DFT results

compound & space group & method & valence spin splitting [meV] & valence spin splitting coefficient α [eV Å] & conduction spin splitting [meV] \\
\hline
Y₃MgAlS₇ & P6₃ & r²SCAN + SOC & 5 & 0.12 & 13 \\